[PBEsol] Ge [Fd-3m], [111] compression with full transverse and shear relaxation: true compressive stress at 0.8% compression = 1.10 GPa, true compressive stress at 2% compression = 2.79 GPa, true compressive stress at 4% compression = 5.67 GPa, true compressive stress at 6% compression = 8.42 GPa, true compressive stress at 8% compression = 11.0 GPa, true compressive stress at 10% compression = 13.6 GPa
[r2SCAN] Al [Fm-3m], [110] compression with full transverse and shear relaxation (remark: past the peak, where the crystal may have given way; past the first instability in r2SCAN): true compressive stress at 25.5% compression = 117.4 GPa
[r2SCAN] Ta [Im-3m], [111] compression with full transverse and shear relaxation (remark: past the first instability in r2SCAN): true compressive stress at 22% compression = 139.2 GPa, true compressive stress at 24% compression = 176.9 GPa, true compressive stress at 26% compression = 223.1 GPa, true compressive stress at 28% compression = 281.7 GPa, true compressive stress at 30% compression = 354.2 GPa
[PBEsol] Al2O3 [R-3c], corundum-type structure, in compression along [2-1-10], other stresses relaxed: true compressive stress at 0.8% compression = 3.19 GPa, true compressive stress at 2% compression = 8.03 GPa, true compressive stress at 4% compression = 16.1 GPa, true compressive stress at 6% compression = 23.9 GPa, true compressive stress at 8% compression = 31.3 GPa, true compressive stress at 10% compression = 37.8 GPa
[RPBE] HfO2 [P2_1/c], monoclinic baddeleyite, a < b < c, β = 100°, under uniaxial compressive stress along [001] (remark: past the first instability in r2SCAN): true compressive stress at 25.5% compression = 66.7 GPa, true compressive stress at 26% compression = 65.2 GPa
[r2SCAN] C [Fd-3m], [110] compression with full transverse and shear relaxation: true compressive stress at 22.8% compression = 489.6 GPa, true compressive stress at 24% compression = 478.4 GPa, true compressive stress at 24.5% compression = 472.9 GPa, true compressive stress at 25% compression = 436.8 GPa, true compressive stress at 26% compression = 274.4 GPa
[PBEsol] LiNbO3 [R3c], LiNbO3 prototype, [0001] compression, all other stresses zero: true compressive stress at 12% compression = 24.0 GPa, true compressive stress at 14% compression = 28.1 GPa, true compressive stress at 16% compression = 32.1 GPa
[PBEsol] SiO2 [P3_121], α-quartz polymorph, unconfined uniaxial compression parallel to [10-10]: true compressive stress at 0.8% compression = 0.56 GPa, true compressive stress at 2% compression = 1.40 GPa, true compressive stress at 4% compression = 2.91 GPa, true compressive stress at 6% compression = 4.58 GPa, true compressive stress at 8% compression = 6.39 GPa, true compressive stress at 10% compression = 8.37 GPa
[RPBE] Mo [Im-3m], in compression along [110], other stresses relaxed: true compressive stress at 11% compression = 29.2 GPa, true compressive stress at 12% compression = 29.4 GPa, true compressive stress at 13% compression = 28.7 GPa, true compressive stress at 14% compression = 25.6 GPa
[RPBE] MoSi2 [I4/mmm], C11b phase, under uniaxial compressive stress along [100]: true compressive stress at 0.8% compression = 2.84 GPa, true compressive stress at 2% compression = 7.20 GPa, true compressive stress at 4% compression = 14.8 GPa, true compressive stress at 6% compression = 22.9 GPa, true compressive stress at 8% compression = 30.8 GPa, true compressive stress at 10% compression = 38.3 GPa
[RPBE] GaN [P6_3mc], B4 structure, compression ∥ [2-1-10], uniaxial stress state (remark: past the first instability in r2SCAN): true compressive stress at 16% compression = 61.2 GPa, true compressive stress at 18% compression = 72.8 GPa, true compressive stress at 20% compression = 84.8 GPa, true compressive stress at 22% compression = 99.9 GPa, true compressive stress at 24% compression = 115.3 GPa, true compressive stress at 26% compression = 128.5 GPa
[RPBE] WSi2 [I4/mmm], C11b phase, under uniaxial compressive stress along [110]: true compressive stress at 12% compression = 68.8 GPa, true compressive stress at 14% compression = 80.1 GPa